RPBE-D3//r2SCAN+rVV10 run on hexafluorobutadiene adsorbed on Si(100)-(2×1), with one OH and one H on each dimer, and every OH on the same side of the row, coverage 0.85 per nm², reacted: split into C4F5 (on Si) and F (on Si), 1 C-F bond opened (remark: not checked against measurements; other products may be lower) finished: reactive adsorption energy from the gas (negative if exothermic) = -2.37 eV
r2SCAN+rVV10 run on hexafluorobutadiene adsorbed on Ru(0001), with a full layer of H in fcc hollows, coverage 0.99 per nm², reacted: C4HF6 (with H from the surface, on Ru), 1 C-F bond opened and 1 C-F bond formed (remark: not checked against measurements; other products may be lower) finished: reactive adsorption energy from the gas (negative if exothermic) = -1.79 eV
rev-vdW-DF2//r2SCAN+rVV10 run on SiH2Cl2/fluorinated rutile-TiO2(110) (F_t 5.2 nm⁻², F_br 5.2 nm⁻²), coverage 0.87 per nm², reacted: split into SiHF2Cl (with F2 from the surface, unbound) and HCl (unbound), 1 Si-H and 1 Si-Cl bonds opened and 1 Cl-H bond formed (remark: not checked against measurements; electrons probably enter the slab's conduction band, so it's sensitive to the cell and method; depends on the slab's thickness; the surface is metastable, as it has a lower form; other products may be lower) finished: reactive adsorption energy from the gas (negative if exothermic) = -1.86 eV
ωB97M-V//r2SCAN+rVV10 run on CO2 on AlN(0001) terminated by a 3:1 mix of NH2 and NH3 on the top Al atoms, coverage 1.00 per nm², reacted: CH2NO2 (with NH2 from the surface, on Al) (remark: not checked against measurements; the slab has an unscreened polarization field; other products may be lower) finished: reactive adsorption energy from the gas (negative if exothermic) = -0.98 eV
rev-vdW-DF2 run on HCl adsorbed on bare Cu(110), coverage 0.93 per nm², reacted: split into Cl (on Cu) and H (on Cu), 1 Cl-H bond opened (remark: the same calculation in r2SCAN+rVV10 missed its lab check; other products may be lower) finished: reactive adsorption energy from the gas (negative if exothermic) = -1.55 eV
HSE06-D3//r2SCAN+rVV10 run on ZrCl4 adsorbed on germanium (100)-(2×1) with one OH and one H on every dimer, the OH groups lined up on the same side of the row, coverage 0.78 per nm², reacted: split into ZrOHCl3 (with OH from the surface, on O) and Cl (on Ge), 1 Zr-Cl bond opened (remark: not checked against measurements; other products may be lower) finished: reactive adsorption energy from the gas (negative if exothermic) = -1.91 eV
r2SCAN+rVV10 run on F2 on F-terminated monoclinic HfO2(-111), 18.3 F per nm², coverage 0.76 per nm², reacted: split into 2 × F (on Hf), 1 F-F bond opened (remark: not checked against measurements; the surface is metastable, as it has a lower form; other products may be lower) finished: reactive adsorption energy from the gas (negative if exothermic) = -3.20 eV
RPBE run on GeH4 adsorbed on bare Pt(111), coverage 0.94 per nm², reacted: split into GeH (on Pt) and 3 × H (on Pt), 3 Ge-H bonds opened (remark: the same calculation in r2SCAN+rVV10 missed its lab check) finished: reactive adsorption energy from the gas (negative if exothermic) = -2.54 eV